According to PET-MAD-S 1.6 (machine-learned potential), K$_{2}$HgAs (P6$_{3}$/mmc) (+2% equibiaxial strain in (10-10)) has a volume of 32.1 Å³ per atom. According to DFT (PBE), GaYP2 (P3m1) has a theoretical smallest direct gap of 0.979 eV. According to DFT (PBE), Co3HgC (Pm-3m) has a formation energy of 0.21 eV per atom. According to HSE06@PBE, gamma-Si3N4 (Fd-3m) (-1.6% biaxial strain in the (110) plane) has a theoretical smallest direct gap of 4.571 eV. When unstrained Si3N4 (c (cubic), Fd-3m) is measured, the band gap is 4.8 eV.